Simulation summary

According to PBE0-D3(BJ)/SMD//B3LYP-D4, the aqueous cleavage of the Y-O bond of YCl2(H2O)-OY(OH)2(H2O) (a cluster model of Y2O3) by H2O2 (keeping its O-O bond) (3 further explicit waters, etchant at 1 mol/L, a path on which the metal first binds the new group) (remark: this method missed its lab check; the change with temperature is unreliable; the metal has fewer neighbors than in many solids, so may react far more easily than its film; the metal may hold too few waters; ωB97M-V's barriers on metals are below measured ones; forms with a further bridge, which can be much lower, were left out) has a log₁₀(k$_{TST}$/s⁻¹) per bond (80 °C, [etchant] = 1 M) of 7.9.

At the rev-vdW-DF2 level, subsurface interstitial Cl under the Al/Rh-terminated RhAl(110) surface (1.3 Cl atoms/nm², most stable site 2.15 to 4.3 Å deep) shows a Cl height above the topmost atoms of the clean surface of -2.88 Å, a Cl–Al nearest-neighbour distance of 2.17 Å, a Cl–Rh nearest-neighbour distance of 2.20 Å and a partial charge on Cl from Bader analysis of -0.93 e.

According to r²SCAN+rVV10, an O atom (bonded to C and Si, and to Ga of the surface) of intact adsorbed Si(OEt)4 on amorphous InGaZnO4 with 6.9 OH per nm² (coverage 0.86 per nm²) (remark: one small patch, and a learned potential made the glass; the surface is metastable, as it has a lower form; partly dissociated, with a bond stretched by over 18%; a bond of the surface opens) has an O-C bond distance of 1.45 Å, an O-Si bond distance of 1.93 Å, an O(adsorbate)-Ga(surface) bond distance of 1.87 Å and a height along the surface normal, measured from the adsorbate-free slab's topmost heavy atom of 0.6 Å.

According to ωB97M-V//ωB97X-D3(BJ), gaseous SiH2(OSiH3) (name: dihydrido(siloxo)silicon) has a proportion of Si 3p character in the vertically ionised molecular orbital of 62 %, a proportion of Si 3s character in the vertically ionised molecular orbital of 13 %, a proportion of O 2p character in the vertically ionised molecular orbital of 11 %, a proportion of H 1s character in the vertically ionised molecular orbital of 10 % and a root-mean-square orbital radius r$_{rms}$ of the electron removed by vertical ionization of 1.6 Å.

At the PBE0-D3(BJ) on r²SCAN+rVV10 geometries level, the reaction B-O + H2 → B-H + H-O of one molecule with one B-O bond in borophosphosilicate glass (Si$_{28}$B$_6$P$_4$O$_{75}$, B:P:Si = 3:2:14) (for the bond with the lowest-energy transition state found) (remark: barely checked against measurements; the glass is a bond-switching model; probably about 0.2 eV too low, to judge by coupled cluster on molecules; the attacked bond doesn't fully break) shows a reaction barrier measured from the molecule's most stable state beside the bond of 0.69 eV.

According to r²SCAN+rVV10, (2,4-dimethylpentadienyl)(ethylcyclopentadienyl)ruthenium adsorbed on a full inhibitor layer of acetic acid (bound by AcOH → C2H3O2* + ½ H2; 7.6 per nm²) on bare (0001) face of ruthenium (supercell area of 1.57 nm²) (remark: not checked against measurements) has a molecular adsorption energy (negative if bound) of -0.52 eV.

According to r²SCAN on HSE06 geometries, substitutional zinc on the indium site in cubic indium oxide (charge +1, spin 1, on the In site with 6 O at a mean 2.19 Å, about C2 symmetry, nucleus: O with 4 In at 2.14 to 2.29 Å, 2.66 Å from the atom with the most spin, mean of 2 alike) (remark: a lower, rearranged state exists) has a ¹⁷O quadrupole coupling constant of -1.55 MHz and a Voronoi spin population of the atom of 0.131 electrons.

According to ωB97M-V/C-PCM//B3LYP-D4, the cleavage of the Zn–O bond in the Zn(OH)(H$_2$O)$_2$–OZn(OH)(H$_2$O)$_2$ cluster (a model of In, Ga, Zn or Sn oxide, e.g. IGZO or ITO) by aqueous H$_2$PO$_4$⁻ (explicit solvation by 3 further H2O, 1 mol dm⁻³ etchant, mechanism in which the metal first coordinates the new ligand) (remark: this method missed its lab check; no saddle was found, so a constrained structure stands in for it; includes the metal's uptake of water; the metal may hold too few waters; forms with a further bridge, which can be much lower, were left out) has a ΔG of TS2 vs. separated reactants (Zn–O formation, 25 °C) of -11.6 kJ mol⁻¹.

At the one-shot HSE06 on r²SCAN+rVV10 orbitals and geometries level, a free-standing (100) film of 3 cation layers cut from tetragonal (P42/nmc) HfO2 (indexed on a 3.6 × 3.6 × 5.2 Å cell, bare) (remark: not checked against measurements; the film left that phase as it relaxed, and what it became depends on the search; the k-mesh can miss a band edge) shows an average ionization potential of the two surfaces of 7.82 eV, an electron affinity averaged over both surfaces of 2.60 eV and a theoretical electronic band gap (counting any surface states) of 5.2 eV.

At the B2GP-PLYP-D3(BJ)//ωB97X-D3(BJ) level, the gas-phase dissociation SnH(OMe)3 → Sn(OMe)3 + H (remark: not checked against measurements) shows a BDE(0 K) of 2.89 eV.

According to r²SCAN+rVV10, TiO$_2$ with a rutile-type crystal structure ((110) film clamped to the lattice of IrO2, space group Cmm2, the ideal rutile cell's axes a ≤ b) (remark: not checked against measurements; the cell is polar, so this may be a frozen ferroelectric's response; undoped rutile TiO2 comes out much too soft) has a formal-charge ionic polarization of 41.6 μC cm⁻².

At the r²SCAN + Boltzmann transport level, SiC/Cu(111) interface with fcc Cu and a thin melt-quenched SiC layer (43×10¹⁴ atoms/cm² in the layer, 2-sample average, 89 Å² lateral cell) (remark: this method missed its lab check; a learned potential made the layer) shows a complement of the specularity parameter, 1 - p (0 for specular scattering) of 1.061 and a one surface's contribution to (ρ − ρ$_0$)d in a thick film of 12.38 μΩ cm nm.

At the r²SCAN-D4//ωB97X-D3(BJ) level, the gas-phase dissociation Rh(allyl)(CO)2 → Rh(allyl)(CO) + CO (remark: not checked against measurements) shows a BDE(0 K) of 2.17 eV.

According to r²SCAN+rVV10, one Kr atom in hydrogenated amorphous silicon nitride (SiN:H) with 20% H (modelled as Si44N62H26) (at one cell's bottleneck, in a ring of 7 Si and 7 N atoms, centred 1.42 Å from the nearest atom of the undisturbed glass, closest contact Kr to H 2.19 Å, at the transition state) (remark: the glass is a bond-switching model; bonds of the glass change) has a Bader effective charge of krypton of -0.01 e, a largest single-atom displacement of the glass network of 2.29 Å, a strain energy stored in the glass of 2.35 eV and a strain energy not recovered on removing the gas of 0.22 eV.

According to ωB97X-D3(BJ), the gas-phase reaction Si(CH3)3(NHSi(CH3)3) + SiH(NH2)3 → SiH(CH3)3 + Si(CH3)3(NHSi(NH2)3) (second reactant: a molecular model of a hydride on nitride; surface modeled: silicon nitride) has an activation entropy ΔS‡ at 298 K and 1 bar for the singlet pathway from isolated reactants of -228.8 J/(mol K) and a ZPE contribution to ΔH‡ relative to the separated reactants on the singlet surface of 13.9 kJ mol⁻¹.

According to PBE0-D3(BJ)/SMD//B3LYP-D4 with no outer waters, the aqueous conversion of [Co(C3H4N2)(OH)(H2O)4]²⁺ (octahedral, singlet, ligand bound by 1 ring N, protonated at ring N) to [Co(C3H3N2)(H2O)5]²⁺ (octahedral, quintet, ligand bound by 1 ring N) (balanced by liquid water; ligand, in any protonation state: pyrazole) (remark: not checked against measurements) has a standard Gibbs free energy change at 25 °C of 5.2 kJ mol⁻¹.